First-principles data

rev-vdW-DF2 predicts that NbReS3Se in P3m1 has a density of states within about 0.2 eV of the Fermi energy of 0.763 states/eV per atom. DFT (r2SCAN) gives ZnTi$_2$P$_2$Cl$_2$ in Cm a density of states within about 0.2 eV of the Fermi energy of 0.549 states/eV per atom. DFT (PBE) gives Sn$_2$PbP$_2$ (tin lead phosphide) in P$\bar{4}$m2 (remark: doubtful) a density of states within about 0.2 eV of the Fermi energy of 0.491 states/eV per atom. DFT (r2SCAN) gives Cu2Mn2AsPb in P4mm a density of states within about 0.2 eV of the Fermi energy of 0.295 states/eV per atom, a spin polarisation in the vicinity of the Fermi level of -9.78 % and a largest on-site spin moment of 4.080 μB. DFT (PBEsol) predicts that CsCl-type GdCd in Pm$\bar{3}$m (at the lattice parameters of GdMg) (remark: doubtful) has a density of states within about 0.2 eV of the Fermi energy of 1.245 states/eV per atom and a spin polarisation in the vicinity of the Fermi level of 1.09 %. rev-vdW-DF2 predicts that TiTaS4 in P-6m2 has a density of states within about 0.2 eV of the Fermi energy of 0.473 states/eV per atom. r2SCAN+D3(BJ) gives SrZn$_2$Ge$_2$ (strontium zinc germanide) in I4/mmm (at a pressure of 0.5 GPa) a density of states within about 0.2 eV of the Fermi energy of 0.186 states/eV per atom. DFT (LDA) gives NiAgCu$_2$ intermetallic in I$\bar{4}$m2 (-1.2% uniaxial strain parallel to [110]) a density of states within about 0.2 eV of the Fermi energy of 0.461 states/eV per atom, an average Fermi velocity of 5.959 10⁵ m/s, a strain-induced change in total energy of 0.944 meV per atom and a σ$_{uniaxial}$ (tensile > 0) of -2.106 GPa.